Crystal; Space group; Case; Functional; Result
Fe2Co4AlGa; P4/mmm, tetragonal; SL with (m, n) = (1, 1); DFT-PBEsol; "mean density of states in a window of roughly ±0.4 eV centred on E_F 0.499 states/eV per atom; electron spin polarization in an energy window around E_F -13.69 %; largest single-site spin moment (m_max) 2.728 Bohr magnetons"
Te2Se; -; isolated sheet, 180°-twisted bilayer, Te-on-Se stacking; HSE12s; calculated lowest direct bandgap 0.837 eV